Formula  Space group  Functional  Computed minimum direct band gap [eV]  Computed band gap with SOC [eV]
TlInNpCl6  P42nm  r2SCAN+U  1.38  1.29